DFT results

Calculations on an Al-on-Ga antisite (AlGa) in ZnGaAlO₄ (Imma, No. 74) (at the defect's most favorable μ limit) with r2SCAN with HSE06 band edges (remark: Its formation energy is below zero at every Fermi level, so either the crystal takes up this defect in bulk, or a competing phase that would limit it isn't listed) yield a formation energy ΔE_f with the Fermi level at the center of the bandgap of -0.13 eV.